DFT results

| Crystal | Space group | Case | Theory | Remark | Result |
|---|---|---|---|---|---|
| gaseous TaH2⁻ | - | triplet, anion of: tantalum dihydride | ωB97M-V//ωB97X-D3(BJ) | a ground state's spin is unsure | E_el(quintet) − E_el(triplet) 0.11 eV |
| P21/c monoclinic phase of Hf₀.₅Zr₀.₅O₂ with Sc dopants at 6.25% of cation sites and charge-neutralizing O vacancies at 1.56% of sites | - | clamped to the polar phase's (111) plane at +1% biaxial strain, in its own lowest orientation, one quasi-random Hf15Zr15Sc2O63 cell | r²SCAN+rVV10 | - | O effective coordination number 3.4; d_mean(O), bond length 2.120 angstrom |
| β-ZrF4(-111) | - | reaction Zr* + TMEDA(g) → Zr(TMEDA)* (TMEDA = tetramethylethylenediamine) at a top Zr atom (originally bonded to 6 F), 1.80 nm² cell | r²SCAN+rVV10 | not checked against measurements | reaction energy for uptake of the ligand -1.81 eV |
| Ni(CO) on the (111) surface of nickel | - | - | optB88-vdW//rev-vdW-DF2 | the same calculation in rev-vdW-DF2 missed its lab check | formation energy taking Ni(s), CH₄(g), H₂O(g) and H₂(g) as the reference states 1.87 eV |
| SiH₃SiH* → SiH₃* + SiH* on Si-terminated PtSi(011) (b < a < c) | - | - | rev-vdW-DF2 | not checked against measurements | surface reaction energy ΔE, each adsorbate in its own cell -0.47 eV |
| (111)-oriented fluorite-phase NiSi₂, terminated by Si, with oxygen deposited at random positions (4.0 at./nm²) and annealed | - | mean of 2 samples, cut with its top layer 0.78 Å above the next (Ni) layer, 151 Å² surface cell | r²SCAN | not checked against measurements | k∥-conserving fraction of electron reflection 0.61; proportion of electrons scattered into another band on reflection 0.35 |
| hafnia (HfO₂) | Pca2₁, no. 29 | Tiᵢ | DD-RSH-CAM | a lower state may be missing; less sure for a partly filled d or f shell; a charge may not be stable; this method missed its lab check | double donor level (+2/+1) above E_v 5.27 eV; double donor level (+2/+1) below E_c 1.83 eV; donor level (+1/0) above E_v 5.50 eV; donor level (+1/0) below E_c 1.60 eV |
| isolated Zr⁰–Mo⁰ atom pair | - | lowest electronic state found, spin-unrestricted | scalar-relativistic r²SCAN | - | twice the total spin projection (2S_z) at 1.6 Å 0.00; twice the total spin projection (2S_z) at 1.8 Å 2 |
| titanium silicon carbide MAX phase | - | - | HSE | not checked against measurements | combined area of the spin-up and spin-down Fermi surfaces 20.5 Å⁻²; average Fermi velocity 6.74 ×10⁵ m/s; g(E_F), electronic density of states per atom at the Fermi level 0.302 states/(eV atom) |
| interstitial Sr in amorphous Al₂O₃ | - | mean over cells' lowest sites | r²SCAN+rVV10 on r²SCAN geometries | not checked against measurements; a learned potential made the glass; charge or spin leaves the guest in some cells; a charge between them is left out, as it didn't stay on the guest | transition level (+2/0) above E_v 3.79 eV |
| Y-doped antipolar orthorhombic Pbca Hf₀.₅Zr₀.₅O₂ with 6.25% Y on the cation sites and 1.56% charge-compensating O vacancies on the O sites | - | clamped to the polar phase's (111) plane at +2% biaxial strain, in its own lowest orientation, one quasi-random Hf15Zr15Y2O63 cell | GGA-PBEsol | not checked against measurements | shortest axis of the pseudocubic unit cell 5.073 angstrom; intermediate edge length of the pseudocubic cell 5.125 angstrom; largest pseudocubic lattice parameter 5.280 angstrom |
| bare Cu(111) surface versus a methylated amorphous SiO₂ surface used to model SiOCH, with 2.8 Si-CH₃ and 1.4 OH per nm² | - | initial uptake of bis(ethylcyclopentadienyl)ruthenium after the inhibitor hexanethiol (100 Pa; a layer with a one-molecule gap in each cell wherever it stays), precursor at 10 Pa | transition-state theory on r²SCAN+rVV10 (no better than guessing on published processes) | this method missed its lab check on sticking probabilities; first steps on ideal surfaces, not a film's selectivity; one patch of a glass that a learned potential made; the limits are for a further step that takes 1 s or no time; the slab may have a lower form; this approach missed its lab check on selectivity; uptake on Cu(111) is rough; uptake on SiOCH may be too high | lower bound on log10 of the ratio of uptake rates, Cu(111) to SiOCH, at 150 °C -10.2; log10(uptake rate on Cu(111) / uptake rate on SiOCH) at 150 °C, upper limit -6.3 |
| ZnO:Al (P6_3mc, N_Al = 5.9×10²⁰ cm⁻³, substitutional on 1.39% of the Zn sublattice) | - | periodic array of neutral dopants, at the undoped r2SCAN lattice, no spin-orbit coupling | r²SCAN | not checked against measurements | energy shift upon doping of the lowest component of the split valence band maximum -0.279 eV; spectral weight (SW) of the lowest of the levels split from the top of the valence band 11 %; doping-induced shift of the second-lowest sublevel of the split valence band edge 0.007 eV; Bloch spectral weight of the second level of the split VBM in order of increasing energy 84 % |
| single Sb atom on a freestanding h-BN sheet, one layer thick, with a divacancy | - | - | rev-vdW-DF2 on r²SCAN+rVV10 geometries | the same calculation in r2SCAN+rVV10 missed its lab check | E_ads at the most favorable site, referenced to the isolated atom, positive for binding 5.75 eV; ΔE_TS for atom permeation, referenced to the gas-phase atom -4.25 eV; energy relative to an adatom on the pristine sheet at its deepest site -5.57 eV; energy at the through-sheet saddle point with respect to an adatom on the defect-free sheet -4.08 eV |
| In-Ga-Zn oxide (amorphous, 4:2:3 metal atomic ratio) | - | 14 O atoms (those within 4 Å of the defect) at an O vacancy holding one H (charge +1; as H on metal; the missing O was bonded to 2 In and 2 Zn; nearest metals Zn at 1.8 Å, Zn at 1.9 Å, In at 2.0 Å, In at 2.6 Å and In at 3.7 Å) | r²SCAN | not checked against measurements; a learned potential made the glass; without the cell's charged background, about 0.2 eV higher per unit of positive charge | mean initial-state O 1s core-level shift (CLS) in binding energy vs. the same atoms without the defect 0.16 eV |
| gaseous GaClI2 | - | name: chlorodiiodogallium | binary-encounter-Bethe (BEB) theory on Hartree-Fock orbitals with an ωB97M-V threshold | not checked against measurements | electron-impact TICS at 70 eV 15.3 Å²; electron-impact TICS at 100 eV 14.3 Å²; electron-impact TICS at 200 eV 10.8 Å²; electron-impact TICS at 500 eV 6.19 Å²; electron-impact TICS at 1000 eV 3.76 Å² |
| IrAl | Pm3̄m, no. 221 | freestanding 0.64 nm (110) film, 3 atomic layers, with 7.9 O atoms/nm² adsorbed in an ordered layer on the top face, 300 K, current along [1-10] | PBEsol + non-self-consistent spin-orbit coupling on rescaled r²SCAN geometries | not checked against measurements | ballistic-limit G/W (chemical potential shift Δμ = -0.2 eV) 3.66 G₀/nm; ballistic-limit G/W (chemical potential shift Δμ = -0.1 eV) 3.56 G₀/nm; ballistic-limit G/W (chemical potential shift Δμ = +0.1 eV) 3.49 G₀/nm; ballistic-limit G/W (chemical potential shift Δμ = +0.2 eV) 3.31 G₀/nm |
| gas-phase reaction [InI]2 → 2 InI | - | - | a collision-limit estimate on CCSD(T)//PBE0-D3(BJ) | not checked against measurements | log10 of an upper bound on the high-pressure rate constant in s⁻¹ at 200 °C 7.5; log10 of an upper bound on the high-pressure rate constant in s⁻¹ at 300 °C 9.2; log10 of an upper bound on the high-pressure rate constant in s⁻¹ at 400 °C 10.3 |
| organosilica glass (SiCOH) with Si:CH3 = 3:1 (model composition Si₃₀C₁₀O₅₅H₃₀) | - | one Kr atom, at one cell's lowest site, centred 2.62 Å from the nearest atom of the undisturbed glass, closest contact Kr to H 2.92 Å, at rest | r²SCAN+rVV10 | the glass is a bond-switching model | highest harmonic frequency of the guest (host atoms fixed) 60 cm-1; 2nd highest harmonic frequency of the guest (host atoms fixed) 40 cm-1; harmonic vibrational frequency of the guest's 3rd highest mode with the glass atoms frozen 20 cm-1 |
| vacancy of S beside a vacancy of S across the layer in free-standing monolayer 2H-WS2 | - | - | dielectric-dependent range-separated hybrid r²SCAN | such values missed their lab check | acceptor level (0/−1) above E_v 2.20 eV; acceptor level (0/−1) below E_c 0.73 eV; charge-state transition energy E(0/-1) on the absolute vacuum scale -4.23 eV |
| F atom elimination from CF₃CF₂CHF₂ upon gas-phase electron capture to leave the CF₃CF₂CHF⁻ anion | - | parent molecule: 1,1,1,2,2,3,3-heptafluoropropane | ωB97M-V//ωB97X-D3(BJ) | not checked against measurements | thermochemical threshold at 0 K 3.24 eV |
| oxygen interstitial (O_i) in a-InGaZnO₄ quenched at a rate of 3 K/ps | - | at a site where it rests at charge 0 as a peroxide ion, with O bonded to Zn at 1.97 Å, Ga at 2.11 Å, In at 2.29 Å, and O bonded to Zn at 2.08 Å, Zn at 2.14 Å, Fermi level at the conduction band minimum, against ½O2 | r²SCAN | a learned potential made the glass; not checked against measurements, and a related check on crystals missed; one site in one model | energy required to form the defect in charge state -2 -0.77 eV |
| B* on Al-terminated RuAl(100) | - | 1.4 B atoms/nm², most stable site | RPBE on rescaled rev-vdW-DF2 geometries | the same calculation in rev-vdW-DF2 missed its lab check on pure metals | adsorption energy of B relative to gas-phase BH₃ − 3/2 H₂ (negative = exothermic) 0.82 eV |
| bulk solid MgCl₂ | R-3m | etch reaction MgCl2(s) + HNMe2(g) → MgCl(NMe2)(g) + HCl(g) | RPBE//r²SCAN+rVV10 | only r2SCAN+rVV10 has a lab check's verdict | energy of the overall reaction per atom removed 3.11 eV |